First-principles data

compound  system  theory  remark  result
otherwise H-passivated Ge(110) surface  reaction Ge2H6(g) → GeH3* + GeH3* (dissociative adsorption) at two bonded surface atoms (bare Ge and bare Ge), 1.36 nm² cell  transition-state theory on r2SCAN+rVV10  this method missed its lab check on barriers  log10 of the rate in s⁻¹ per unoccupied site for gas-phase reactant at 1 Torr crossing the barrier at 300 °C -1.8; log10 of the rate in s⁻¹ per unoccupied site for gas-phase reactant at 1 Torr crossing the barrier at 400 °C -1.3; log10 of the rate in s⁻¹ per unoccupied site for gas-phase reactant at 1 Torr crossing the barrier at 500 °C -0.9; base-10 logarithm of the rate constant (s⁻¹) at 300 °C, with the adsorbed state as the initial state 5.7; base-10 logarithm of the rate constant (s⁻¹) at 400 °C, with the adsorbed state as the initial state 6.7; base-10 logarithm of the rate constant (s⁻¹) at 500 °C, with the adsorbed state as the initial state 7.4
bare Si(001)-2×1 surface  reaction PCl3(g) → PCl2* + Cl* (dissociative adsorption; the two halves go to opposite ends of two neighbouring dimers) at whichever two nearby dimer atoms give the lowest path (bare Si and bare Si), 2.36 nm² cell  transition-state theory on r2SCAN+rVV10  this method missed its lab check on barriers  log10 of the rate in s⁻¹ per unoccupied site for gas-phase reactant at 1 Torr crossing the barrier at 400 °C 4.5; log10 of the rate in s⁻¹ per unoccupied site for gas-phase reactant at 1 Torr crossing the barrier at 600 °C 3.7; log10 of the rate in s⁻¹ per unoccupied site for gas-phase reactant at 1 Torr crossing the barrier at 800 °C 3.2; log10 of the rate in s⁻¹ per unoccupied site for gas-phase reactant at 1 Torr crossing the barrier at 1000 °C 2.9; base-10 logarithm of the rate constant (s⁻¹) at 400 °C, with the adsorbed state as the initial state 9.7; base-10 logarithm of the rate constant (s⁻¹) at 600 °C, with the adsorbed state as the initial state 10.3
Si(001)-2x1:H  reaction Si3H8(g) + H* → Si2H5* + SiH4(g) (exchange with a surface group; the molecule's Si atom gives one of its own H atoms to the leaving group, and takes the surface's) at a surface Ge atom next to Ge, 2.36 nm² cell  transition-state theory on ωB97M-V//r2SCAN+rVV10  not checked against measurements  log10 of the rate in s⁻¹ per unoccupied site for gas-phase reactant at 1 Torr crossing the barrier at 400 °C -9.0; log10 of the rate in s⁻¹ per unoccupied site for gas-phase reactant at 1 Torr crossing the barrier at 600 °C -6.7; log10 of the rate in s⁻¹ per unoccupied site for gas-phase reactant at 1 Torr crossing the barrier at 800 °C -5.2; log10 of the rate in s⁻¹ per unoccupied site for gas-phase reactant at 1 Torr crossing the barrier at 1000 °C -4.1; base-10 logarithm of the rate constant (s⁻¹) at 400 °C, with the adsorbed state as the initial state -1.3; base-10 logarithm of the rate constant (s⁻¹) at 600 °C, with the adsorbed state as the initial state 1.9
hydroxylated (101) surface of α-cristobalite SiO2, 4.9 OH nm⁻², all single silanols  reaction OH* + aniline → NHPh* + H2O (surface group's replacement), 1.63 nm² cell  transition-state theory on ωB97M-V//r2SCAN+rVV10  not checked against measurements  log10 of the rate in s⁻¹ per unoccupied site for gas-phase reactant at 1 Torr crossing the barrier at 100 °C -14.3; log10 of the rate in s⁻¹ per unoccupied site for gas-phase reactant at 1 Torr crossing the barrier at 200 °C -11.4; log10 of the rate in s⁻¹ per unoccupied site for gas-phase reactant at 1 Torr crossing the barrier at 300 °C -9.5; log10 of the rate in s⁻¹ per unoccupied site for gas-phase reactant at 1 Torr crossing the barrier at 400 °C -8.1; base-10 logarithm of the rate constant (s⁻¹) at 100 °C, with the adsorbed state as the initial state -11.5; base-10 logarithm of the rate constant (s⁻¹) at 200 °C, with the adsorbed state as the initial state -6.5